First-principles data

rev-vdW-DF2 run on hexagonal SnNaN (space group P6₃mc, no. 186) finished: ΔHf = -0.18 eV atom⁻¹
DFT (PBEsol) run on orthorhombic BiCdMgLi₂Sb (space group Pmm2, no. 25) finished: ΔHf = -0.40 eV atom⁻¹
PBEsol+SOC run on hexagonal Al₂AgPtTi₂ (space group P-6m2, no. 187) (remark: doubtful: it includes the strain energy of another functional's geometry) finished: ΔHf = -0.55 eV atom⁻¹
MACE-MPA-0 (machine-learned potential) run on tetragonal In₂Cu₂Co₂TiZr (space group P-4m2, no. 115) finished: ΔHf = -0.19 eV atom⁻¹
vdW-DF2 run on monoclinic TiLa₂SrO₆ (space group C2/m, no. 12) (remark: doubtful: it includes the strain energy of another functional's geometry) finished: ΔHf = -3.56 eV atom⁻¹
HSE06 hybrid DFT run on tetragonal GaCr₂ (space group I4/mmm, no. 139) finished: ΔHf = 0.64 eV atom⁻¹
r2SCAN meta-GGA run on Mo2PtRh (space group Pmm2) finished: ΔHf = -0.29 eV atom⁻¹
DFT-LDA run on tetragonal Au₂NiSc₃ (space group P4/mmm, no. 123) finished: ΔHf = -0.72 eV atom⁻¹
HSE06 hybrid DFT run on Hg3PbS3Te (space group Pmn21) finished: ΔHf = -0.27 eV atom⁻¹
SevenNet-0 (machine-learned potential) run on hexagonal Li₅Mg (space group P-62m, no. 189) finished: ΔHf = -0.02 eV atom⁻¹
r2SCAN meta-GGA run on cubic Hg₃GaAu₄Mg₄ (space group P-43m, no. 215) finished: ΔHf = -0.32 eV atom⁻¹
r2SCAN meta-GGA run on tetragonal CrV₃Mo₂Nb₂C₄ (space group I4mm, no. 107) finished: ΔHf = -0.31 eV atom⁻¹
optB88-vdW run on TaW2S4 (space group C2/m) (remark: doubtful: it includes the strain energy of another functional's geometry) finished: ΔHf = -0.72 eV atom⁻¹
PBEsol+D3(BJ)+SOC run on rhombohedral Al₃Sr₂Ge (space group R-3m, no. 166) (remark: doubtful: it includes the strain energy of another functional's geometry) finished: ΔHf = -0.39 eV atom⁻¹
r2SCAN meta-GGA run on orthorhombic PbAg₂S₃ (space group Cmc2₁, no. 36) finished: ΔHf = -0.18 eV atom⁻¹
HSE06 hybrid DFT run on Nb2Ta2GeSi (space group P4mm) finished: ΔHf = -0.48 eV atom⁻¹
rev-vdW-DF2 run on monoclinic Pb₅Si₃ (space group Pm, no. 6) (remark: doubtful: it includes the strain energy of another functional's geometry) finished: ΔHf = 0.49 eV atom⁻¹
r2SCAN meta-GGA run on tetragonal W₆AlTa (space group P4/mmm, no. 123) finished: ΔHf = 0.04 eV atom⁻¹
AM05 run on rhombohedral AlZn₂Ba (space group R-3m, no. 166) finished: ΔHf = -0.15 eV atom⁻¹
RPA@r2SCAN run on hexagonal NiTaGe (space group P-6m2, no. 187) finished: ΔHf = -0.32 eV atom⁻¹
r2SCAN meta-GGA run on orthorhombic Al₃NP₂ (space group Imm2, no. 44) finished: ΔHf = -0.88 eV atom⁻¹
DFT (PBEsol) run on Ti2NbAl5 (space group Pmmm) finished: ΔHf = -0.40 eV atom⁻¹
HSE06 hybrid DFT run on SrCaPdGa (space group Amm2) (remark: doubtful: it includes the strain energy of another functional's geometry) finished: ΔHf = -0.59 eV atom⁻¹
MACE-MPA-0 (machine-learned potential) run on orthorhombic InAl₂Ir₃Ru₃Zr₃ (space group Imm2, no. 44) finished: ΔHf = -0.72 eV atom⁻¹